{"formula": "Sr₄La₁₂Ni₁₆Sn₂₉Sb₃", "sg": "No. 35", "xc": "r²SCAN", "density [g/cm^3]": 7.39, "energy relative to competing phases [meV atom⁻¹]": 21, "D(EF) [per eV per atom]": 0.42}